First-principles data

Q: What does GGA-PBEsol give for a neutral Si-on-In antisite in Rh2InSi in P4/mmm (32-atom cell, from the pure elements)?
A: The ΔEf is 0.67 eV.